DFT results

| crystal | system | functional | remark | energy change on moving the solute from a substitutional site in bulk Mo to the segregation site [eV] |
|---|---|---|---|---|
| Ta impurity at the Σ9 (114)[1-10] symmetric tilt grain boundary in body-centered cubic Mo | one solute per 0.84 nm² of GB, occupying the Mo site that is most compressed | r2SCAN meta-GGA | this method missed its lab check | 0.55 |